Formula, Space group, Case, Method, Remark, Result, experiment
TaAs, I41md, -, r²SCAN, -, pressure dependence ∂ν_i/∂P of the highest-frequency vibration 1.8 cm-1/GPa; Grüneisen constant of the highest-frequency vibration 1.32; minimum mode Grüneisen parameter for frequencies at or above 50 cm-1 1.3; incompressibility 186 GPa, -
Sr₅Cu₂O₈, #139, -, r²SCAN, -, c_v at 298 K 0.450 J g⁻¹ K⁻¹, -
Na2ZnGe2S6, Cc, -, r²SCAN, -, average LO phonon energy 29 meV, -
Mn3B7O13F, R3c, at 600 K, r2SCAN+U, -, lattice thermal conductivity (κ_l) along [100] 4.6 W m⁻¹ K⁻¹; κ_lat (b axis) 4.6 W m⁻¹ K⁻¹; lattice thermal conductivity κ_l in the c direction 5.4 W m⁻¹ K⁻¹, -
CoNb3S6, P6322, -, r²SCAN, -, directionally averaged linear thermal expansion coefficient α_L at 100 K 4.8 ×10⁻⁶ K⁻¹; directionally averaged linear thermal expansion coefficient α_L at 200 K 8.1 ×10⁻⁶ K⁻¹; directionally averaged linear thermal expansion coefficient α_L at 300 K 9.3 ×10⁻⁶ K⁻¹; directionally averaged linear thermal expansion coefficient α_L at 400 K 9.8 ×10⁻⁶ K⁻¹; directionally averaged linear thermal expansion coefficient α_L at 500 K 10.0 ×10⁻⁶ K⁻¹; directionally averaged linear thermal expansion coefficient α_L at 700 K 10.2 ×10⁻⁶ K⁻¹, -
MgPa₄O₁₀, #87, -, r²SCAN, -, average phonon frequency of the Mg atoms 140 1/cm; average phonon frequency of the Pa atoms 140 1/cm; average phonon frequency of the O atoms 363 1/cm, -
Ca2GaAlO5, Ima2, at 300 K, r²SCAN, -, lattice thermal conductivity (κ_l) along [100] 5.5 W m⁻¹ K⁻¹; κ_lat (b axis) 5.2 W m⁻¹ K⁻¹; lattice thermal conductivity κ_l in the c direction 5.8 W m⁻¹ K⁻¹, -
Cu₂CdSiTeS₃, #8, -, HSE06 + SOC, -, relaxation-time-normalized electrical conductivity of the undoped crystal at 900 K 0.00019 ×10¹⁸ per Ω m s, -
AuSbO₃, #12, -, r²SCAN, -, pressure dependence ∂ν_i/∂P of the highest-frequency vibration 8.1 cm-1/GPa; Grüneisen constant of the highest-frequency vibration 0.84; minimum mode Grüneisen parameter for frequencies at or above 50 cm-1 -1.4; incompressibility 73 GPa, -
K₂Pb₂Ge₂O₇, #147, -, r²SCAN, -, highest polar LO phonon frequency 902 1/cm, -
NbCrSi, P-62m, -, r²SCAN, -, pressure dependence ∂ν_i/∂P of the highest-frequency vibration 4.1 cm-1/GPa; Grüneisen constant of the highest-frequency vibration 1.51; minimum mode Grüneisen parameter for frequencies at or above 50 cm-1 1.12; incompressibility 172 GPa, -
Hf, P6/mmm, -, PBEsol + SOC, -, electron–phonon mass-enhancement parameter λ 0.42; proportion of the total e-ph coupling strength λ carried by the three lowest-lying branches 41 %; superconducting transition temperature 0.30 K; T_c^aniso 0.33 K; McMillan T_c 0.34 K; Allen–Dynes T_c 0.35 K, "Hf (P63/mmc): electron–phonon coupling constant 0.34 (by McMillan's formula), superconducting temperature 0.13 K (crystalline element)"
scheelite-type NdAsO₄, -, -, r²SCAN, -, c_v at 298 K 0.389 J g⁻¹ K⁻¹, -
Cs₃OCl, #62, positive charge carriers (holes), r2SCAN + SOC, "The holes are so heavy that they may hop rather than move in bands, which the calculation assumes", thermoelectric power (TEP) at 300 K with doping of 1e+18 per cubic centimetre 788 uV/K; thermoelectric power (TEP) at 300 K with doping of 1e+19 per cubic centimetre 590 uV/K; thermoelectric power (TEP) at 300 K with doping of 1e+20 per cubic centimetre 391 uV/K; thermoelectric power (TEP) at 300 K with doping of 1e+21 per cubic centimetre 188 uV/K, -
Ag3HfF7, Cm, holes, HSE06 + SOC, "The holes are so heavy that they may hop rather than move in bands, which the calculation assumes", thermoelectric power (TEP) at 900 K with doping of 1e+18 per cubic centimetre 878 uV/K; thermoelectric power (TEP) at 900 K with doping of 1e+19 per cubic centimetre 680 uV/K; thermoelectric power (TEP) at 900 K with doping of 1e+20 per cubic centimetre 482 uV/K; thermoelectric power (TEP) at 900 K with doping of 1e+21 per cubic centimetre 282 uV/K, -
MAX-phase Ti₂AlN, -, -, r²SCAN, -, unscreened plasma frequency 3.9 eV; rms Fermi velocity 0.41 ×10⁶ m/s; DOS at E_F summed over both spin channels 0.46 per eV per atom; electron–phonon mass-enhancement parameter λ 0.28; transport e-ph coupling strength (λ_tr) 0.29; phonon energy at which the cumulative transport electron-phonon coupling reaches half its total 35 meV, -
SrTiN2, P4/nmm, -, r²SCAN, -, ε_∞ 7.24; ionic permittivity 17.9; optical index n 2.69; n_max − n_min 0.176; normal-incidence reflectance below the band gap 0.210; α_e 9.35 Å³ per formula unit, -
HgZn₃Se₄, #31, -, r²SCAN, -, fixed-lattice dE_VBM/dT at 300 K 0.11 meV/K; ZPR_v at fixed lattice constants 29 meV; electron–phonon renormalisation of the valence band maximum at 300 K with fixed lattice parameters 52 meV, -
CuSiO₃, #51, -, PBEsol+U, -, ε_∞ 3.42; optical index n 1.85; n_max − n_min 0.220; normal-incidence reflectance below the band gap 0.089; α_e 6.23 Å³ per formula unit; highest polar LO phonon frequency 1055 1/cm, -
alpha-KErW₂O₈, -, evaluated at temperature T = 300 K, r²SCAN, -, κ_L ∥ a (within one 100 nm grain) 2.0 W m⁻¹ K⁻¹; b-axis lattice thermal conductivity of a single 100 nm grain 1.5 W m⁻¹ K⁻¹; intragrain lattice thermal conductivity along c for a grain size of 100 nm 2.7 W m⁻¹ K⁻¹, -
LaBiAl₂O₆, #44, -, r²SCAN, -, NLO coefficient d_powder 5.01 pm/V; max. d_SHG (all polarizations parallel) 8.75 pm/V; Miller's delta 0.081 pm/V, -
Eu2CdAs2, Cmc21, -, r2SCAN+rVV10, -, closest Cd–As contact distance 2.67 angstrom; closest Eu–As contact distance 2.98 angstrom, -
SrAg₂SnSeS₃, #1, -, r2SCAN and r2SCAN+rVV10, signs depend on the cell's orientation, EO coefficient r61 -0.10 pm/V; EO coefficient r51 0.08 pm/V; EO coefficient r63 0.08 pm/V; EO coefficient r52 -0.07 pm/V; EO coefficient r12 0.05 pm/V; EO coefficient r33 -0.04 pm/V, -
CsIn₃, #119, -, r²SCAN, without LO-TO splitting, ω_max(Γ) 192 1/cm, -
CsAgBr₂, #63, electrons in the conduction band, HSE06 + SOC, -, thermoelectric power (TEP) at 600 K with doping of 1e+18 per cubic centimetre -437 uV/K; thermoelectric power (TEP) at 600 K with doping of 1e+19 per cubic centimetre -244 uV/K; thermoelectric power (TEP) at 600 K with doping of 1e+20 per cubic centimetre -88 uV/K, -
CaTi(BO₃)₂, #148, positive charge carriers (holes), r2SCAN + SOC, -, thermoelectric power (TEP) at 600 K with doping of 1e+18 per cubic centimetre 788 uV/K; thermoelectric power (TEP) at 600 K with doping of 1e+19 per cubic centimetre 590 uV/K; thermoelectric power (TEP) at 600 K with doping of 1e+20 per cubic centimetre 392 uV/K; thermoelectric power (TEP) at 600 K with doping of 1e+21 per cubic centimetre 200 uV/K, -
Nb2S9, P-1, electrons, r2SCAN + SOC, "The undoped crystal's own electrons and holes change the coefficient by 10 μV/K or more up to 10¹⁸ per cm³ at 900 K, and the second set's often at heavier doping and lower temperature too. Those values hang on the gap, and on giving electrons and holes the same relaxation time. r2SCAN usually makes a gap too narrow. HSE06 gives these bands a gap of 2.04 eV", maximum power factor divided by relaxation time at 300 K 8.9 ×10¹⁰ W/(m K² s); maximum power factor divided by relaxation time at 600 K 12 ×10¹⁰ W/(m K² s); maximum power factor divided by relaxation time at 900 K 12 ×10¹⁰ W/(m K² s), -
K₃Cu₂HP₄O₁₄, #2, -, r²SCAN, -, net magnetization 0.00 μB per atom, -
ZnBe₂Te₃, #9, -, r²SCAN, -, root-mean-square displacement of Zn along one axis at 298 K 0.108 angstrom; root-mean-square displacement of Be along one axis at 298 K 0.105 angstrom; root-mean-square displacement of Te along one axis at 298 K 0.088 angstrom, -
Pd₁₆S₇, #217, -, r²SCAN, -, directionally averaged linear thermal expansion coefficient α_L at 100 K 8.6 ×10⁻⁶ K⁻¹; directionally averaged linear thermal expansion coefficient α_L at 200 K 11.5 ×10⁻⁶ K⁻¹; directionally averaged linear thermal expansion coefficient α_L at 300 K 12.3 ×10⁻⁶ K⁻¹; directionally averaged linear thermal expansion coefficient α_L at 400 K 12.7 ×10⁻⁶ K⁻¹; directionally averaged linear thermal expansion coefficient α_L at 500 K 12.9 ×10⁻⁶ K⁻¹; directionally averaged linear thermal expansion coefficient α_L at 700 K 13.1 ×10⁻⁶ K⁻¹, -
Ba₃SrRu₂O₉, #15, -, r²SCAN, -, average phonon frequency of the Ba atoms 84 1/cm; average phonon frequency of the Sr atoms 175 1/cm; average phonon frequency of the Ru atoms 254 1/cm; average phonon frequency of the O atoms 377 1/cm, -
AgAl(SO4)2, C2/m, electrons, r2SCAN + SOC, -, thermoelectric power (TEP) at 900 K with doping of 1e+18 per cubic centimetre -576 uV/K; thermoelectric power (TEP) at 900 K with doping of 1e+19 per cubic centimetre -378 uV/K; thermoelectric power (TEP) at 900 K with doping of 1e+20 per cubic centimetre -190 uV/K; thermoelectric power (TEP) at 900 K with doping of 1e+21 per cubic centimetre -55 uV/K, -